Computed values

r2SCAN predicts that a neutral Ca-on-Mg antisite in Ca2MgSbBi in Cmc21 (30-atom cell) has an average outward movement of the atoms coordinating the defect site of 0.120 Å and a maximum host-atom displacement of 0.238 Å. r2SCAN gives a neutral La vacancy defect (site 2 of 2) in rhombohedral NaLa2TaO6 in R3 (30-atom cell) (remark: doubtful) a total magnetic moment per cell of 3 Bohr magnetons. PET-MAD-S 1.6 (machine-learned potential) predicts that the (001) face of orthorhombic Pd6Au3In2Sb in Immm (6.4 Å film) has a surface energy γ of 1.25 J m-2. HSE06 predicts that Al-site Re in rhombohedral Ti3AlC in R-3m (1 in 7) has a substitution energy of 0.52 eV. BEEF-vdW predicts that the (100) surface of VRh in Cmmm (17.3 Å film) has a D(E) averaged from about 0.2 eV below to about 0.2 eV above E_F of 1.131 states/eV per atom. PET-OMAD-S (machine-learned potential) predicts that monoclinic MgCd2ZnTeS3 in Cm has a bulk modulus of 55 GPa. HSE06 predicts that a neutral Hg interstitial in triclinic HgZn2SeTe2 in P1 (24-atom cell) has a computed max. energy gap near E_F of 0.375 eV and a computed energy gap between occupied and unoccupied states of 0.375 eV. PBEsol gives Hg-site Cr in orthorhombic Cu2HgSiS4 in Pmn21 (1 in 4) a computed energy gap between occupied and unoccupied states of 0.024 eV. BEEF-vdW predicts that Sn-site Pb in tetragonal HfRh6Sn in P4/mmm (1 in 4) (remark: doubtful: it includes the strain energy of another functional's geometry) has a substitution energy of 1.21 eV. SevenNet-0 (machine-learned potential) gives orthorhombic La4Ni4Ge2AsP in Imm2 a speed of sound (shear waves, polycrystal) of 1.887 km/s and a Debye temperature from elastic wave velocities of 230.9 K. r2SCAN+D3(BJ) gives trigonal Sc2CF2 in P-3m1 a formation energy of -2.75 eV/atom. PBEsol gives Ga substituting for In in GdInO3 in P63cm (1 in 6) an a-axis lattice constant of 6.292 Å, a unit-cell edge length c of 12.20 Å, a mean distance between the dopant and its 5 nearest neighbours of 1.971 Å and a change in average atomic volume of -2.049 %. r2SCAN predicts that a neutral H interstitial in SrVNiAs2 in I-4m2 (25-atom cell) has a D(E) averaged from about 0.4 eV below to about 0.4 eV above E_F of 0.412 states/eV per atom, a spin polarization P close to the Fermi level of 41.73 %, a total magnetic moment per cell of 6.324 Bohr magnetons and a maximum atom-resolved spin moment of 1.567 Bohr magnetons. HSE06 predicts that the (10-10) face of hexagonal Ca3Pd2Ga3Ge in P-62m (6.3 Å film) has a D(E) averaged from about 0.2 eV below to about 0.2 eV above E_F of 0.310 states/eV per atom. r2SCAN predicts that Si substituting for As (8-fold site) in YbCuAs2 in P4/nmm (1 in 16) has an a-axis lattice constant of 3.876 Å, a unit-cell edge length c of 9.803 Å, a mean distance between the dopant and its 8 nearest neighbours of 2.856 Å and a change in average atomic volume of -0.392 %. r2SCAN+SOC predicts that the (100) face of tetragonal Cu7GaSi2 in I4/mmm (4.0 Å film) (remark: doubtful: it includes the strain energy of another functional's geometry) has a surface energy γ of 1.06 J m-2. r2SCAN gives orthorhombic In4Al2B2Sb5As3 in Imm2 (remark: doubtful: the cell and its end members may not have kept one structure) an E_mix (ref. In2AlBAs4 and In2AlBSb4, both Amm2) of 63.63 meV/atom. PBEsol predicts that the (110) surface of SrV3O8 in C2/m (9.3 Å film) has a surface energy γ of 0.96 J m-2. r2SCAN predicts that the (110) face of tetragonal HfMoO4 in I41/amd (3.5 Å film) has an ionization potential of 3.88 eV. optB88-vdW gives a neutral Pt vacancy defect in trigonal SnPtSSe3 in P3m1 (24-atom cell, from the pure elements) (remark: doubtful: it includes the strain energy of another functional's geometry) an E_form of 3.56 eV. SCAN predicts that tetragonal TaVMn2Ir2Al2 in P-4m2 has a D(E) averaged from about 0.4 eV below to about 0.4 eV above E_F of 0.133 states/eV per atom. LDA predicts that the (110) face of monoclinic Pb2CdSeTe2 in C2/m (12.5 Å film) has an ionization potential of 5.02 eV. r2SCAN predicts that ZrTi3Si4O16 in C2 has an average distance between Zr and its 8 nearest neighbours of 2.179 Å and an average distance between Ti and its 8 nearest neighbours of 2.115 Å. LDA predicts that a neutral Rb vacancy defect in tetragonal CsRbNa2Se2 in P4mm (24-atom cell) (remark: doubtful: the moment doesn't fit the electron count, so bands are partly filled on this k-mesh) has a computed max. energy gap near E_F of 1.827 eV and a computed energy gap between occupied and unoccupied states of 0.000 eV.